Computed values

HSE06-D3(BJ)//r2SCAN+rVV10 gives the reaction O-[C3H9Si]* + CoCp2 → O-Co(C5H5)* + [C3H9Si]C5H5 (CoCp2 = bis(cyclopentadienyl)cobalt) at a full inhibitor layer of (dimethylamino)trimethylsilane (bound by SiMe3(NMe2) + H* → SiC3H9* + C2H7N; 0.7 per nm²) on SiOCH model surface of methylated a-SiO2 (2.8 Si-CH3/nm², 1.4 OH/nm²) (in-plane cell area 1.45 nm²) (remark: not checked against measurements; one patch of a glass that a learned potential made; the slab may have a lower form) a reaction energy (from the separated reactants to the adsorbed products) of 1.29 eV.
optB88-vdW//rev-vdW-DF2 predicts that CCH2OH* → CCHOH* + H* on Ru(0001) (remark: not checked against measurements) has a reaction energy (each species adsorbed separately) of -0.37 eV.
RPBE//r2SCAN+rVV10 gives the reaction GeH3* + H* → GeH2* + H2(g) (elimination from an adsorbed fragment; the group's H leaves with the other site's H) at two neighbouring atoms of a step's edge (Si-GeH3 and Si-H) on otherwise H-terminated Si(001)-(2×1) with nonrebonded SB steps (in-plane supercell area 4.73 nm²) (remark: not checked against measurements) a reaction energy (to the separated products, at the best site found) of 0.78 eV.
rev-vdW-DF2 gives the reaction SiF3* → SiF2* + F* on W(110) (remark: not checked against measurements) a reaction energy (each species adsorbed separately) of 0.26 eV.